Computed values

AuCu3Al2 (I4_1/amd) / PBEsol / softest optical mode frequency at q = 0 (negative if unstable): 60.85 1/cm
BaAg2BSe4(100) surface (I-42m), 17.0 Å thick film / r2SCAN / DOS within ~0.2 eV of EF: 0.379 states/eV per atom
copper zinc tin selenide (I-42m), Pd_{Sn} center, on 1 of 4 sublattice sites / HSE06 (remark: doubtful: it includes the strain energy of another functional's geometry) / substitutional energy: 2.27 eV
SiSn (C2), neutral Va_{Sn} center (site 3 of 3), tin-rich, 30 atoms/cell / r2SCAN / formation enthalpy: 2.26 eV
InCrBF6 (P1) / optB86b-vdW (remark: doubtful: it includes the strain energy of another functional's geometry) / formation energy per atom: -2.40 eV/atom
ScCr2Te4(001) surface (C2/m), 12.2 Å thick film / r2SCAN / work function: 5.14 eV
In2Al5P4Sb3 (Cm), Sn_{In} center (next to 4 P), Sn doping level: 16.7% / mBEEF / calculated width of the largest electronic gap close to EF: 0.370 eV / calculated HOMO-LUMO energy gap ΔEHL: 0.000 eV
LaTa2Fe3(110) surface (P4/mmm), 6.4 Å thick film / r2SCAN / DOS within ~0.2 eV of EF: 0.898 states/eV per atom / spin polarization P close to the Fermi level: -11.99 % / maximum spin magnetic moment on a single atom: 2.498 μ_B
lithium metaantimonate (R-3c) / HSE06 / calculated direct band gap: 3.993 eV
Ca3Ni4In4 (I-43m), (001) surface, 11.5 Å film / PBEsol / work function: 4.16 eV
Pt3NiO8 (R-3m) / r²SCAN+rVV10 (remark: doubtful) / hole effective mass mh* harmonically averaged over directions: 2.353 m_0
Ba2ZnO3 (C2/c), boron on the zinc site, 1 of 4 replaced / r2SCAN / lattice parameter a: 5.695 angstrom / lattice constant b: 11.52 angstrom / c: 12.55 angstrom / average bond length at the dopant site (4 nearest neighbors): 1.519 angstrom / change in average atomic volume: -1.662 %
ScAl5N6(10-10) surface (P31m), 14.3 Å thick film / PBEsol / EA: 2.95 eV
PtPdNi2 (P4/mmm) / PBEsol / DOS within ~0.4 eV of EF: 1.523 states/eV per atom / spin polarization P close to the Fermi level: -43.79 % / maximum spin magnetic moment on a single atom: 0.739 μ_B
Mg4In3(0001) surface (P6_3/m), 10.6 Å thick film / LDA (remark: doubtful: it includes the strain energy of another functional's geometry) / surface energy σ: 0.56 J/m^2
SiBiTe3, 2D sheet / HSE06 / EA: 3.71 eV